Ca₄Ru₂O₉ [P2₁/c] by r2SCAN → stiffness coefficient c46 2.5 GPa
2,3-dihydroxybutanedioic acid [P1̄] by r²SCAN+rVV10 → stiffness coefficient c11 65.4 GPa, stiffness coefficient c12 28.3 GPa, stiffness coefficient c13 26.7 GPa, stiffness coefficient c22 39.1 GPa, stiffness coefficient c23 21.1 GPa, stiffness coefficient c33 50.7 GPa
MnZr₄Te₈ [C2/m] by r²SCAN+rVV10 → stiffness coefficient c44 33.6 GPa, stiffness coefficient c55 30.2 GPa, stiffness coefficient c66 30.4 GPa, stiffness coefficient c15 -0.3 GPa, stiffness coefficient c25 -7.4 GPa, stiffness coefficient c35 7.0 GPa
Mg2GeO4 [Fddd] by r2SCAN → stiffness coefficient c44 24.1 GPa, stiffness coefficient c55 67.8 GPa, stiffness coefficient c66 47.6 GPa
americium oxybromide [P4/nmm] by r2SCAN → stiffness coefficient c11 126 GPa, stiffness coefficient c12 32.2 GPa, stiffness coefficient c13 15.7 GPa, stiffness coefficient c33 15.8 GPa, stiffness coefficient c44 15.5 GPa, stiffness coefficient c66 43.0 GPa
C₁₂H₂₄MnN₁₀O₁₀ [P1̄] by r²SCAN+rVV10 → stiffness coefficient c11 24.2 GPa, stiffness coefficient c12 17.8 GPa, stiffness coefficient c13 13.0 GPa, stiffness coefficient c22 29.7 GPa, stiffness coefficient c23 19.6 GPa, stiffness coefficient c33 67.7 GPa
Mg₂CoWO₆ [R3] by r²SCAN+U → stiffness coefficient c11 278 GPa, stiffness coefficient c12 122 GPa, stiffness coefficient c13 86.1 GPa, stiffness coefficient c33 252 GPa, stiffness coefficient c44 58.8 GPa, stiffness coefficient c14 18.6 GPa
TiPt₂Cu₂ [C2/m] by r2SCAN → stiffness coefficient c46 -0.1 GPa